DFT results

Compound & Case & Theory & Remark & Result \\
\hline
α-quartz SiO₂(0001) with a geminal silanol density of 9.7 nm⁻² & Ta atom (bonded to 5 Cl, and to O of the surface) of intact adsorbed TaCl5, at a coverage of 0.70/nm² & HSE06 ΔSCF on r²SCAN+rVV10 geometries & not checked against measurements; less sure for a transition metal in a compound & Ta 4f7/2 binding energy shift relative to Ta bonded to 5 Cl in gas-phase TaCl₅ -0.76 eV \\
clean (100) facet of the cubic polymorph of TaN (distorted structure) & surface Ta atom (bonded to 5 N, and to O and C of the adsorbate; 0.6 Å below the adsorbate-free surface's top heavy atom; one of 2 alike) beside intact adsorbed Mo(CO)6, at a coverage of 0.65/nm² & PBEsol ΔSCF on r²SCAN+rVV10 geometries & its lab check passed, but had no case like this; the thin slab distorts; the surface is metastable, as it has a lower form; the slab is probably too thin, so it may be 0.4 eV off & ΔBE(Ta 4f7/2) vs. the substrate peak 0.05 eV \\
hydroxylated α-Al₂O₃(0001) slab carrying 15.3 bridging OH groups per square nanometer of surface & Ta atom (in Cl4Ta; bonded to 4 Cl, and to 3 O of the surface) of the adsorbed product of the step O-H* + TaCl5 → O-TaCl4* + HCl, at a coverage of 0.73/nm² & PBEsol ΔSCF on r²SCAN+rVV10 geometries & not checked against measurements; the product may have lower forms; less sure for a transition metal in a compound & Ta 4f7/2 binding energy shift relative to Ta bonded to 5 Cl in gas-phase TaCl₅ -2.97 eV \\
Si(100)-(2×1) with every dimer capped by one OH and one H, the OH groups aligned on one side of the row & Ta atom (bonded to 5 Cl, and to O of the surface) of intact adsorbed TaCl5, at a coverage of 0.85/nm² & PBEsol ΔSCF on r²SCAN+rVV10 geometries & not checked against measurements; less sure, as electrons probably drifted into a level that the hole pulls down; less sure for a transition metal in a compound & Ta 4f7/2 binding energy shift relative to Ta bonded to 5 Cl in gas-phase TaCl₅ -2.75 eV \\
Mo(110) with one threefold-site O atom per two top-layer Mo atoms (2×1 periodicity) & Ta atom (in Cl4Ta; bonded to 4 Cl, and to 2 O of the surface) of reacted TaCl5 (split into Cl4Ta (on Mo and O) and Cl (on Mo)), at a coverage of 0.89/nm² & RPBE ΔSCF on r²SCAN+rVV10 geometries & not checked against measurements; other products may be lower; less sure for a transition metal in a compound & Ta 4f7/2 binding energy shift relative to Ta bonded to 5 Cl in gas-phase TaCl₅, with the work function of the adsorbate-free surface added -3.47 eV \\